Computed values

compound	case	method	remark	thermochemical threshold energy at 0 K [eV]
gas-phase dipolar dissociation e⁻ + RuH$_{2}$(CO) → RuH$_{2}$⁻ + CO⁺ + e⁻	-	B2GP-PLYP-D3(BJ)//ωB97X-D3(BJ)	not checked against measurements	15.77
gas-phase dissociative ionization e⁻ + tfac → CH3C(O)CHCO + CF3⁺ + 2 e⁻	parent molecule: the neutral radical of the trifluoroacetylacetonato ligand	B2GP-PLYP-D3(BJ)//ωB97X-D3(BJ)	not checked against measurements	10.05
the gas-phase dissociative ionization e⁻ + GeCl2Br → GeCl2 + Br⁺ + 2 e⁻	-	PBE0-D3(BJ)//ωB97X-D3(BJ)	not checked against measurements	13.26
the gas-phase dissociative electron attachment e⁻ + GaMe(NH3) → Ga(NH3) + CH3⁻	-	B2GP-PLYP-D3(BJ)//ωB97X-D3(BJ)	not checked against measurements	2.64
the gas-phase ion-pair formation e⁻ + RhCl(CO)2 → RhCl(CO)⁻ + CO⁺ + e⁻	-	CCSD(T)//ωB97X-D3(BJ)	not checked against measurements	13.01
electron-attachment-induced cleavage of vapor-phase WHF$_{3}$ into neutral WF$_{3}$ and the atomic hydrogen anion	-	CCSD(T)//ωB97X-D3(BJ)	not checked against measurements; a ground state's spin is unsure	2.11
electron-attachment-induced cleavage of vapor-phase SnH$_{2}$I into neutral SnH$_{2}$ and the atomic iodine anion	-	ωB97M-V//ωB97X-D3(BJ)	not checked against measurements	-1.29
gas-phase dissociative ionization e⁻ + EtOH → OEt⁺ (rearranged) + H + 2 e⁻	parent molecule: ethanol	B2GP-PLYP-D3(BJ)//ωB97X-D3(BJ)	this method's mean absolute error is over its lab check's limit	10.60
gas-phase ion-pair dissociation e⁻ + GeHF$_{2}$ → GeF$_{2}$⁺ + H⁻ + e⁻	-	CCSD(T)//ωB97X-D3(BJ)	not checked against measurements	11.87
the gas-phase dissociative electron attachment e⁻ + P(NH2)2 → P(NH2)⁻ + NH2	-	B2GP-PLYP-D3(BJ)//ωB97X-D3(BJ)	not checked against measurements	2.76
electron-attachment-induced cleavage of vapor-phase MnCl$_{2}$ into neutral MnCl and the atomic chlorine anion	-	PBE0-D3(BJ)//ωB97X-D3(BJ)	not checked against measurements	0.96
the gas-phase dissociative ionization e⁻ + PHF2 → PF2⁺ + H + 2 e⁻	-	CCSD(T)//ωB97X-D3(BJ)	not checked against measurements	12.00
gas-phase dissociative ionization e⁻ + GaMe2Ph → GaMePh⁺ + CH3 + 2 e⁻	-	B2GP-PLYP-D3(BJ)//ωB97X-D3(BJ)	not checked against measurements	9.00
gas-phase electron-impact dissociative ionization e + TaH$_{4}$ → TaH$_{3}$⁺ + H + 2e	-	ωB97M-V//ωB97X-D3(BJ)	not checked against measurements	10.79
gas-phase dissociative electron attachment e⁻ + CoMe2 → CoMe + CH3⁻	-	PBE0-D3(BJ)//ωB97X-D3(BJ)	not checked against measurements	2.19
gas-phase electron-impact dissociative ionization e + SeS$_{2}$ → SeS⁺ + S + 2e	-	CCSD(T)//ωB97X-D3(BJ)	not checked against measurements	11.36
dissociative electron capture by gaseous ZrF$_{3}$(NH$_{2}$) to give ZrF$_{2}$(NH$_{2}$)⁻ and atomic fluorine	-	CCSD(T)//ωB97X-D3(BJ)	not checked against measurements	5.94
gas-phase ion-pair dissociation e⁻ + SiH$_{3}$F → SiH$_{2}$F⁺ + H⁻ + e⁻	-	ωB97M-V//ωB97X-D3(BJ)	not checked against measurements	11.20
dissociative ionization of gaseous ReO$_{2}$(NH$_{2}$) by electron impact to give ReO$_{2}$ + NH$_{2}$⁺ + 2 e⁻	-	ωB97M-V//ωB97X-D3(BJ)	not checked against measurements	15.83
gas-phase dissociative ionization e⁻ + SiH3Ph → SiH3⁺ + Ph + 2 e⁻	-	PBE0-D3(BJ)//ωB97X-D3(BJ)	not checked against measurements	12.21
polar dissociation of gaseous HfCl$_{3}$(NSi$_{2}$H$_{6}$) under electron impact (negative ion: HfCl$_{3}$⁻, positive ion: rearranged NSi$_{2}$H$_{6}$⁺)	-	PBE0-D3(BJ)//ωB97X-D3(BJ)	not checked against measurements	9.57
gas-phase electron-impact dissociative ionization e + TaH$_{2}$Cl → TaH$_{2}$⁺ + Cl + 2e	-	r2SCAN-D4//ωB97X-D3(BJ)	not checked against measurements	12.75
dissociative electron capture by gaseous CoBr$_{2}$ to give CoBr⁻ and atomic bromine	-	CCSD(T)//ωB97X-D3(BJ)	not checked against measurements; a ground state's spin is unsure	2.19
gas-phase dissociative ionization e⁻ + ZnEt(NHtBu) → ZnEt⁺ + NHtBu + 2 e⁻	-	r2SCAN-D4//ωB97X-D3(BJ)	not checked against measurements	10.21
the gas-phase dissociative electron attachment e⁻ + YCl3(CO) → YCl2(CO)⁻ + Cl	-	PBE0-D3(BJ)//ωB97X-D3(BJ)	not checked against measurements	3.56
gas-phase dissociative ionization e⁻ + MoCp(CO)2 → MoCp(CO) + CO⁺ + 2 e⁻	-	B2GP-PLYP-D3(BJ)//ωB97X-D3(BJ)	not checked against measurements; a ground state's spin is unsure; spin-contaminated	16.23
the gas-phase ion-pair formation e⁻ + Mg(SMe)2 → Mg(SMe)⁺ + SMe⁻ + e⁻	-	CCSD(T)//ωB97X-D3(BJ)	not checked against measurements	8.47
gas-phase ion-pair formation e⁻ + TeMe(SH) → TeMe⁺ + SH⁻ + e⁻	-	CCSD(T)//ωB97X-D3(BJ)	not checked against measurements	8.25
the gas-phase dissociative electron attachment e⁻ + SnF4(NCMe) → SnF4⁻ + MeCN	NCMe: acetonitrile	B2GP-PLYP-D3(BJ)//ωB97X-D3(BJ)	not checked against measurements	-1.67
gas-phase dissociative ionization e⁻ + borazine → H5B3N3⁺ (SMILES [B]1NBNBN1) + H + 2 e⁻	-	r2SCAN-D4//ωB97X-D3(BJ)	not checked against measurements	11.20
gas-phase dissociative ionization e⁻ + WO2H(OiPr) → W(O)H(OiPr)⁺ + O + 2 e⁻	-	ωB97M-V//ωB97X-D3(BJ)	not checked against measurements	14.91
gas-phase dissociative ionization e⁻ + AcOtBu → (CH3)3COC(O)CH2⁺ (rearranged) + H + 2 e⁻	parent molecule: tert-butyl acetate	ωB97M-V//ωB97X-D3(BJ)	-	12.00